1. thermal ALD of CuAl2 on Al/Cu-terminated θ-CuAl2(101) from [Cu(Me-amd)]2, then AlCl3, then H2, doses: 10 Pa for 2 s then 100 Pa for 10 s then 100 Pa for 10 s, with 5 s purges, Me-amd: N,N'-dimethylacetamidinate: a mean-field microkinetic model on optB88-vdW//rev-vdW-DF2 (worse than guessing on published processes) (remark: this model missed its lab check; growth from the precursor alone may be false; the precursor already loosens a ligand as it lands; the model has no sink for the precursor's carbon, so any that stays limits growth; saturation is unsure, as dense layers rebuild the surface; unlimited, CVD-like growth from an endless supply of gas, off the film's composition) net areal density of Al atoms added per cycle at 400 °C 0.00 atoms/nm², net areal density of Cu atoms added per cycle at 400 °C 0.81 atoms/nm²
2. thermal ALD of NiAl on Al-terminated NiAl(100) from NiCl2, then AlCl3, then H2, doses: 10 Pa for 2 s then 100 Pa for 10 s then 100 Pa for 10 s, with 5 s purges: a mean-field microkinetic model on rev-vdW-DF2 (worse than guessing on published processes) (remark: this model missed its lab check; growth may be false or begin too cold, as the functionals may put it too far downhill; growth from the precursor alone may be false; by-products leave only because the model's crowding weakens their binding; unlimited, CVD-like growth from an endless supply of gas, off the film's composition, with solid NiCl2 favoured) net areal density of Al atoms added per cycle at 300 °C 0.28 atoms/nm², net areal density of Ni atoms added per cycle at 300 °C 0.79 atoms/nm²
3. ZrAl3 by thermal atomic layer deposition, ZrCl4, Al(C2H5)3 (AB sequence), on Al-terminated D0_23-ZrAl3(110), doses: 10 Pa for 2 s then 100 Pa for 10 s, with 5 s purges: a mean-field microkinetic model on rev-vdW-DF2 (worse than guessing on published processes) (remark: this model missed its lab check; no growth of ZrAl3, with solid ZrC favoured; that may be false, as this functional puts deposition too far uphill) net areal density of Al atoms added per cycle at 200 °C 0.025 atoms/nm², net areal density of Zr atoms added per cycle at 200 °C 0.0092 atoms/nm²
4. thermal ALD of Ni2Al3 on Al-terminated Ni2Al3(10-11) from Ni(EtCp)2, then Al(CH3)3, then H2, doses: 10 Pa for 2 s then 100 Pa for 10 s then 100 Pa for 10 s, with 5 s purges: a mean-field microkinetic model on RPBE//rev-vdW-DF2 (worse than guessing on published processes) (remark: this model missed its lab check; the model has no sink for the precursor's carbon, so any that stays limits growth; no growth of Ni2Al3, with solid C favoured; that may be false, as this functional puts deposition too far uphill; the co-reactant alone keeps depositing its own metal; not yet steady) net areal density of Al atoms added per cycle at 300 °C 0.026 atoms/nm², net areal density of Ni atoms added per cycle at 300 °C 0.00 atoms/nm²